| crystal | functional | remark | log₁₀ of the rate coefficient in cm³ molecule⁻¹ s⁻¹ at 100 °C in the high-pressure limit | log₁₀ of the rate coefficient in cm³ molecule⁻¹ s⁻¹ at 200 °C in the high-pressure limit | log₁₀ of the rate coefficient in cm³ molecule⁻¹ s⁻¹ at 300 °C in the high-pressure limit | log₁₀ of the rate coefficient in cm³ molecule⁻¹ s⁻¹ at 400 °C in the high-pressure limit |
|---|---|---|---|---|---|---|
| vapor-phase ligand metathesis of RuOF4 with Zn(C2H5)2 giving RuO(C2H5)F3 and Zn(C2H5)F | transition-state theory with Eckart tunneling on PBE0-D3(BJ)//ωB97X-D3(BJ) (ωB97X-V for some structures) | not checked against measurements; a lower saddle may exist; overstated, as the saddle lies below the reactants | -13.6 | -13.9 | -14.1 | -14.2 |